According to DFT (r2SCAN), Al2Pt2Ba in I4/mmm has a share of sunlight that a flat surface absorbs of 33 %, a plasmonic quality −ε1/ε2 at 633 nm of 1.03, a reflectance at 633 nm of 73 %, a transmittance of daylight through a film 10 nm thick of 33 % and a contrast of the reflectance between polarisations at 633 nm of 10 points.

According to DFT (r2SCAN), SnRuTh in Pnma has a spin polarisation of the current, negative for the minority spin of 0.0 %, a lowest plasma frequency of any direction of 1.48 eV, a highest plasma frequency of any direction of 2.21 eV, a resistivity times mean free path of 45.7 10⁻¹⁶ Ω m², a resistivity times mean free path, along the best axis of 30.1 10⁻¹⁶ Ω m² and a resistivity times mean free path, along the worst axis of 61.8 10⁻¹⁶ Ω m².

At the DFT-PBEsol level, PdGe2 in Pnnm (wavelength: 633, thickness: 10) shows a chroma C* of 3, a share of sunlight that a flat surface absorbs of 40 %, a transmittance of daylight through a film 10 nm thick of 15 %, a width of the hyperbolic range of photon energy of 0.00 eV, a contrast of the reflectance between polarisations at 633 nm of 2 points and a mean absorption of a small sphere in water from 400 to 700 nm of 9.2 μm² per μm³.

At the DFT (r2SCAN) level, FeNb2H2 in I4/mmm shows a density of 7.57 g/cm³, an energy above competing phases of 89 meV/atom, a cohesive energy of 4.58 eV/atom and a states at Fermi level of 0.46 per eV per atom.

According to DFT (r2SCAN), thortveitite-type Ca2As2O7 in C2/m (remark: without LO-TO splitting) has a top optical phonon of 933 cm-1.

According to DFT (r2SCAN), BiSrO2Cl in Cmcm has a static permittivity of 13.9.

According to linear response in PBEsol, AlMo2ScC2 MAX phase has an electron-phonon coupling λ of 0.40.

According to hybrid DFT (HSE06), CoScB2O6 in P2_1/c has a theoretical band gap of 3.40 eV.